First-principles data

- Ti3Ta3Ru4Cu2 (P-3m1, #164), +2.4% (0001) biaxial strain: DFT-r2SCAN (remark: doubtful) ΔE vs. the undeformed cell 18.30 meV atom⁻¹
- ZrTiS2Se2 (P3m1, #156), -1.5% (0001) biaxial strain: PBE+D3(BJ)-ATM ΔE vs. the undeformed cell 3.888 meV atom⁻¹, mean in-plane normal stress in the tension-positive convention -1.909 GPa